DFT results

crystal  symmetry  case  method  remark  result
Heusler AgAuZn2  -  (110) single crystal, transport along [1-10], fully diffuse surface scattering (p = 0)  r2SCAN + a Boltzmann size-effect model  not checked against measurements; its bulk resistivity comes from a calculation that missed its lab check  ρ_film (5 nm, 295 K) 12.6 μΩ-cm; ρ_film (10 nm, 295 K) 9.72 μΩ-cm; ρ_film (20 nm, 295 K) 8.08 μΩ-cm
Os  P63/mmc  (10-10) top surface, current in that plane and perpendicular to [-12-10], single crystal with fully diffuse surfaces  r2SCAN + a Boltzmann size-effect model  -  ρ_film (5 nm, 295 K) 8.06 μΩ-cm; ρ_film (10 nm, 295 K) 6.95 μΩ-cm; ρ_film (20 nm, 295 K) 6.33 μΩ-cm
2H Cu3Al martensite  -  (010) surface on top, current in-plane and orthogonal to [100], single-crystal, purely diffuse surfaces, a the shorter of the a and b axes  r2SCAN + a Boltzmann size-effect model  not checked against measurements; its bulk resistivity comes from a calculation that missed its lab check  ρ_film (5 nm, 295 K) 13.9 μΩ-cm; ρ_film (10 nm, 295 K) 9.64 μΩ-cm; ρ_film (20 nm, 295 K) 7.30 μΩ-cm
B19 MoRh  -  monocrystalline with (101) top facet, current flow in the plane of that facet and normal to [010], zero surface specularity  PBEsol + a Boltzmann size-effect model  not checked against measurements; its bulk resistivity comes from a calculation that missed its lab check; the lattice has imaginary phonons at 295 K in one or more functionals  ρ_film (5 nm, 295 K) 20.1 μΩ-cm; ρ_film (10 nm, 295 K) 15.6 μΩ-cm; ρ_film (20 nm, 295 K) 13.3 μΩ-cm
B2 RhZn  -  orientation-averaged, single crystal, diffuse surface scattering (p = 0)  PBEsol + a Boltzmann size-effect model  not checked against measurements; its bulk resistivity comes from a calculation that missed its lab check  ρ_film (5 nm, 295 K) 11.7 μΩ-cm; ρ_film (10 nm, 295 K) 8.54 μΩ-cm; ρ_film (20 nm, 295 K) 6.79 μΩ-cm; ρ_film (50 nm, 295 K) 5.69 μΩ-cm
Al3Ni  Pnma  (111) top surface, current along [10-1], single crystal with fully diffuse surfaces  r2SCAN + a Boltzmann size-effect model  not checked against measurements; its bulk resistivity comes from a calculation that missed its lab check  ρ_film (5 nm, 295 K) 33.3 μΩ-cm; ρ_film (10 nm, 295 K) 24.3 μΩ-cm; ρ_film (20 nm, 295 K) 19.3 μΩ-cm
HfNi2Si2  I4/mmm  monocrystalline with (110) top facet, current flow in the plane of that facet and normal to [1-10], zero surface specularity  r2SCAN + a Boltzmann size-effect model  not checked against measurements; its bulk resistivity comes from a calculation that missed its lab check  ρ_film (5 nm, 295 K) 15.3 μΩ-cm; ρ_film (10 nm, 295 K) 11.8 μΩ-cm; ρ_film (20 nm, 295 K) 9.93 μΩ-cm
CuAu-type LiBi  -  monocrystalline with (100) top facet, current flow in the plane of that facet and normal to [010], zero surface specularity  r2SCAN + a Boltzmann size-effect model  not checked against measurements; its bulk resistivity comes from a calculation that missed its lab check  ρ_film (5 nm, 295 K) 38.1 μΩ-cm; ρ_film (10 nm, 295 K) 29.7 μΩ-cm; ρ_film (20 nm, 295 K) 25.7 μΩ-cm
B2 ScCu  Pm-3m  orientation-averaged, single crystal, diffuse surface scattering (p = 0)  r2SCAN + a Boltzmann size-effect model  not checked against measurements; its bulk resistivity comes from a calculation that missed its lab check  ρ_film (5 nm, 295 K) 31.9 μΩ-cm; ρ_film (10 nm, 295 K) 27.0 μΩ-cm; ρ_film (20 nm, 295 K) 24.6 μΩ-cm; ρ_film (50 nm, 295 K) 23.4 μΩ-cm
L12 Al3Lu  -  monocrystalline with (111) top facet, current flow in the plane of that facet and normal to [10-1], zero surface specularity  r2SCAN + a Boltzmann size-effect model  not checked against measurements; its bulk resistivity comes from a calculation that missed its lab check  ρ_film (5 nm, 295 K) 15.4 μΩ-cm; ρ_film (10 nm, 295 K) 11.6 μΩ-cm; ρ_film (20 nm, 295 K) 9.32 μΩ-cm
C15 TiCr2  -  orientation-averaged, single crystal, diffuse surface scattering (p = 0)  PBEsol + a Boltzmann size-effect model  not checked against measurements; its bulk resistivity comes from a calculation that missed its lab check  ρ_film (5 nm, 295 K) 26.5 μΩ-cm; ρ_film (10 nm, 295 K) 20.7 μΩ-cm; ρ_film (20 nm, 295 K) 17.6 μΩ-cm; ρ_film (50 nm, 295 K) 15.7 μΩ-cm
NbPd2  Immm  (100) single crystal, transport along [010], fully diffuse surface scattering (p = 0)  r2SCAN + a Boltzmann size-effect model  not checked against measurements; its bulk resistivity comes from a calculation that missed its lab check  ρ_film (5 nm, 295 K) 19.1 μΩ-cm; ρ_film (10 nm, 295 K) 15.1 μΩ-cm; ρ_film (20 nm, 295 K) 12.9 μΩ-cm
AuCd-type MoPt  -  (111) single crystal, transport along [1-10], fully diffuse surface scattering (p = 0)  r2SCAN + a Boltzmann size-effect model  not checked against measurements; its bulk resistivity comes from a calculation that missed its lab check  ρ_film (5 nm, 295 K) 26.1 μΩ-cm; ρ_film (10 nm, 295 K) 20.6 μΩ-cm; ρ_film (20 nm, 295 K) 17.8 μΩ-cm
body-centered cubic Nb  -  orientation-averaged, single crystal, diffuse surface scattering (p = 0)  r2SCAN + a Boltzmann size-effect model  the phonons aren't converged  ρ_film (5 nm, 295 K) 23.5 μΩ-cm; ρ_film (10 nm, 295 K) 21.4 μΩ-cm; ρ_film (20 nm, 295 K) 20.5 μΩ-cm; ρ_film (50 nm, 295 K) 19.9 μΩ-cm
beta-WB  Cmcm  monocrystalline with (100) top facet, current flow in the plane of that facet and normal to [001], zero surface specularity  r2SCAN + a Boltzmann size-effect model  not checked against measurements; its bulk resistivity comes from a calculation that missed its lab check  ρ_film (5 nm, 295 K) 17.9 μΩ-cm; ρ_film (10 nm, 295 K) 15.1 μΩ-cm; ρ_film (20 nm, 295 K) 13.7 μΩ-cm
CrB-type YSi  -  (011) single crystal, transport along [100], fully diffuse surface scattering (p = 0)  r2SCAN + a Boltzmann size-effect model  not checked against measurements; its bulk resistivity comes from a calculation that missed its lab check  ρ_film (5 nm, 295 K) 164 μΩ-cm; ρ_film (10 nm, 295 K) 118 μΩ-cm; ρ_film (20 nm, 295 K) 94.8 μΩ-cm